DFT results

Calculations on Y₂TaNbO₈ (C2) ((010)-plane biaxial strain: +1.2%) with SevenNet-l3i5 (machine-learned potential) yield a V/N of 12.9 Å3/atom.
With WC, we obtain for a two-dimensional (2D) nanosheet of MoSeTe (in-plane strain: +4.5%, biaxial) (remark: doubtful) a density of states within about 0.2 eV of the Fermi energy of 0.293 states/eV per atom.
Calculations on Ba2NdNbO6 (C2/m) with PBE yield an E_f of -3.03 eV atom⁻¹.
Calculations on Co₃Ni₃Cu₂ (Pmm2) with PET-OMat-S (machine-learned potential) yield a bulk modulus K of 182 GPa.